Computed values

Calculations on Si4TiW (#129) with v2-sregTM yield a DOS within ~0.4 eV of EF of 0.373 states/eV per atom.
Calculations on HfSn7B4N4 (Cm) with PBEsol yield a DOS within ~0.4 eV of EF of 0.269 states/eV per atom.
With WC, we obtain for AuNi8PdSn2 (#2) (at a pressure of 2.5 GPa) a DOS within ~0.4 eV of EF of 1.316 states/eV per atom.
Calculations on YSb2 (P4/nmm) (on the lattice of USb2) with PBEsol+SOC yield a DOS within ~0.4 eV of EF of 0.642 states/eV per atom.
Calculations on Ge3Mg2S6Zn (#10) (same cell size and shape as Mg2Cd3ZnS6) with r²SCAN yield a DOS within ~0.4 eV of EF of 0.034 states/eV per atom.
With HSE06, we obtain for Ge2Rh6SnTi3 (#71) a DOS within ~0.4 eV of EF of 0.240 states/eV per atom.
With BEEF-vdW, we obtain for MoRh8W3 (#6) a DOS within ~0.4 eV of EF of 0.768 states/eV per atom.
With LDA, we obtain for C2MoNb (#174) (remark: doubtful: the average over energy may be far from the value at the Fermi level itself, and can even change the other way) a DOS within ~0.4 eV of EF of 0.576 states/eV per atom.
Calculations on Ge2Ni (#64) (ε_biax = -1% in the (010) plane) with PBEsol yield a DOS within ~0.4 eV of EF of 0.364 states/eV per atom and an average in-plane stress (σxx + σyy)/2 (tensile > 0) of -2.424 GPa.
Calculations on ZrRe3S5Te3 (P3m1) with LDA yield a DOS within ~0.4 eV of EF of 0.813 states/eV per atom.
Calculations on Mo3S7SeV (#156) (same cell size and shape as NbMo3S7Se) with LDA yield a DOS within ~0.4 eV of EF of 0.205 states/eV per atom, a spin polarization P close to the Fermi level of -7.48 % and a maximum spin magnetic moment on a single atom of 0.487 μB.
Calculations on Ag4SnSiS6 (Cm) (+1.5% shear strain between [100] and [010]) with PBEsol yield a DOS within ~0.4 eV of EF of 0.125 states/eV per atom, an energy relative to the unstrained structure of 0.279 meV atom⁻¹ and a shear stress τ of 0.271 GPa.
Calculations on SrY2S3 (P-3m1) (P3m1 order with 33% unlike pairs) with PBEsol (remark: doubtful: a label or description may not fit the structure that was computed) yield a DOS within ~0.4 eV of EF of 0.341 states/eV per atom and a relative energy taking the P-3m1 atomic ordering with 33% unlike-species pairs as zero of 3.023 meV atom⁻¹.
Calculations on Ta3TiMn8Ga4 (Pm-3m) with rMS-RPBEl (remark: doubtful) yield a DOS within ~0.4 eV of EF of 0.638 states/eV per atom, a spin polarization P close to the Fermi level of -92.76 % and a maximum spin magnetic moment on a single atom of 1.395 μB.
With PBEsol, we obtain for C3N3V2W4 (#156) (same cell size and shape as Nb2W4C3N3) a DOS within ~0.4 eV of EF of 0.337 states/eV per atom, a Voigt–Reuss–Hill shear modulus of 201.1 GPa, an E_VRH of 482.4 GPa, a c11 of 544.5 GPa, a c12 of 128.2 GPa and a c13 of 101.8 GPa.
Calculations on Cu2GaTe4Zn (#40) with LDA yield a DOS within ~0.4 eV of EF of 0.332 states/eV per atom.